Calculated properties

At the PBEsol level, oxygen-site hydrogen (H_O) in Zr₃O (space group P6₃22, #182) (1 in 6) shows a density of states within about 0.4 eV of the Fermi energy of 0.742 states/eV per atom.
According to r2SCAN, a neutral native calcium interstitial (Caᵢ) in Ca₃Sn (space group P6₃/m, #176) (24-atom cell) has a density of states within about 0.4 eV of the Fermi energy of 0.567 states/eV per atom.
At the r2SCAN-L level, the neutral hafnium vacancy (V_Hf) (site 7 of 7) in Hf₇TaC₆N₂ (space group Cm, #8) (48-atom cell) shows a density of states within about 0.4 eV of the Fermi energy of 0.169 states/eV per atom.
According to PBEsol, delta-HfN has a density of states within about 0.4 eV of the Fermi energy of 0.280 states/eV per atom.
At the vdW-DF3-opt1 level, the neutral strontium vacancy (V_Sr) (17-fold site) in Sr₃Mg₉Zn₂ (space group Immm, #71) (42-atom cell) shows a density of states within about 0.4 eV of the Fermi energy of 0.575 states/eV per atom.
At the r2SCAN level, the neutral gallium vacancy (V_Ga) in SrAg₈Ga₄ (space group C2/m, #12) (26-atom cell) shows a density of states within about 0.4 eV of the Fermi energy of 0.319 states/eV per atom.
According to HISS, Ag₂NiAu (space group Cmmm, #65) has a density of states within about 0.4 eV of the Fermi energy of 0.331 states/eV per atom.
At the r2SCAN+D3(BJ) level, molybdenum-site niobium (Nb_Mo) (site 1 of 2) in TaWMo₂Se₈ (space group Cm, #8) (1 in 4) (remark: doubtful: the cells may differ in a second way, such as a distortion that only some of them made, so their differences needn't come from the stated change) shows a density of states within about 0.4 eV of the Fermi energy of 0.410 states/eV per atom.
At the PBEsol level, the neutral aluminum vacancy (V_Al) (8-fold site) in CaFe₂Al₃ (space group Cmcm, #63) (24-atom cell) shows a density of states within about 0.4 eV of the Fermi energy of 0.741 states/eV per atom, a spin polarisation near the Fermi level of -26.91 %, a total spin magnetic moment of the cell of 10.9 μ_B and a largest local magnetic moment (spin contribution) of 1.634 μ_B.
According to r2SCAN, the neutral indium vacancy (V_In) (site 3 of 5) in La₂CuIn₇ (space group P4mm, #99) (30-atom cell) has a density of states within about 0.4 eV of the Fermi energy of 0.368 states/eV per atom.
According to vdW-DF3-opt1, a neutral sulfur-on-silicon antisite (S_Si) in Sc₅SiS₅ (space group C2/m, #12) (44-atom cell) has a density of states within about 0.4 eV of the Fermi energy of 0.283 states/eV per atom.
At the WC level, SrPd₃P (space group C2/m, #12) shows a density of states within about 0.4 eV of the Fermi energy of 0.420 states/eV per atom.
At the HSE06 level, SrMo₁₇C₁₈ (space group R3m, #160) shows a density of states within about 0.4 eV of the Fermi energy of 0.302 states/eV per atom.
At the HSE06 level, antimony-site silicon (Si_Sb) (site 2 of 3) in Y₆Sb₅Se (space group C2/m, #12) (1 in 15) shows a density of states within about 0.4 eV of the Fermi energy of 0.149 states/eV per atom.
At the r2SCAN level, ordered W₀.₄Mo₀.₆N (space group P6̄m2, #187) shows a density of states within about 0.4 eV of the Fermi energy of 0.574 states/eV per atom.
At the HSE06 level, Si substituting for As in Ag2ZnAsS4 (space group I-4) (1 in 4) (remark: doubtful: the cells may differ in a second way, such as a distortion that only some of them made, so their differences needn't come from the stated change) shows a density of states within about 0.4 eV of the Fermi energy of 0.138 states/eV per atom.
At the HISS level, SrAu₂AgZn₂ (space group P3̄m1, #164) (remark: doubtful) shows a density of states within about 0.4 eV of the Fermi energy of 0.346 states/eV per atom.
According to HISS, nickel-site silver (Ag_Ni) in Heusler MgNi₂Sb (1 in 16) has a density of states within about 0.4 eV of the Fermi energy of 0.270 states/eV per atom.
According to r2SCAN+D3(BJ), RuRh3Al4 (space group Pmmm) has a density of states within about 0.4 eV of the Fermi energy of 0.175 states/eV per atom.
At the HISS level, titanium-site antimony (Sb_Ti) in CaTi₂O₄ (space group Cmcm, #63) (1 in 12) shows a density of states within about 0.4 eV of the Fermi energy of 0.078 states/eV per atom.
At the vdW-DF2 level, Ru₅Ir₆Co (space group Immm, #71) shows a density of states within about 0.4 eV of the Fermi energy of 1.052 states/eV per atom, a spin polarisation near the Fermi level of -1.36 % and a largest local magnetic moment (spin contribution) of 0.474 μ_B.
At the HSE06 level, BaIrPdIn₂ (space group P4/nmm, #129) shows a density of states within about 0.4 eV of the Fermi energy of 0.457 states/eV per atom.
At the PBEsol level, W substituting for Ta (site 1 of 2) in Ta4SnC2As (space group P-6m2) (1 in 16) shows a density of states within about 0.4 eV of the Fermi energy of 0.402 states/eV per atom.
According to r2SCAN, WRh₃ (space group C2/m, #12) has a density of states within about 0.4 eV of the Fermi energy of 0.688 states/eV per atom.
At the AM05 level, phosphorus-site tellurium (Te_P) in CrCoP (space group Pnma, #62) (1 in 8) shows a density of states within about 0.4 eV of the Fermi energy of 0.984 states/eV per atom, a spin polarisation near the Fermi level of 30.43 %, a total spin magnetic moment of the cell of 15.28 μ_B and a largest local magnetic moment (spin contribution) of 1.758 μ_B.
At the PBEsol level, niobium-site lead (Pb_Nb) in NbS (space group P3̄m1, #164) (1 in 18) shows a density of states within about 0.4 eV of the Fermi energy of 0.580 states/eV per atom.
According to PBEsol, Au₅Ag₂Zn₅ (space group C2/m, #12) has a density of states within about 0.4 eV of the Fermi energy of 0.282 states/eV per atom.
At the HISS level, a substitutional cobalt impurity (Co_V) in V (space group Im3̄m, #229) (1 in 32) shows a density of states within about 0.4 eV of the Fermi energy of 1.053 states/eV per atom.
According to WC, Hf₂Nb₂In (space group I4/mmm, #139) has a density of states within about 0.4 eV of the Fermi energy of 0.901 states/eV per atom.
According to rMS-RPBEl, Pt substituting for Ir in Mo2Ir3Rh3 (space group P-6m2) (1 in 9) has a density of states within about 0.4 eV of the Fermi energy of 0.745 states/eV per atom.
At the PBEsol level, nickel-site aluminum (Al_Ni) in LaNiO₂ (space group P4/mmm, #123) (1 in 8) shows a density of states within about 0.4 eV of the Fermi energy of 0.196 states/eV per atom, a spin polarisation near the Fermi level of -19.98 %, a total spin magnetic moment of the cell of 1.428 μ_B and a largest local magnetic moment (spin contribution) of 0.766 μ_B.
At the WC level, manganese-site molybdenum (Mo_Mn) in MnAu₄Ag (space group P4/mmm, #123) (1 in 4) (remark: not the ground state) shows a density of states within about 0.4 eV of the Fermi energy of 0.518 states/eV per atom, a spin polarisation near the Fermi level of -5.71 %, a total spin magnetic moment of the cell of 13.28 μ_B and a largest local magnetic moment (spin contribution) of 4.065 μ_B.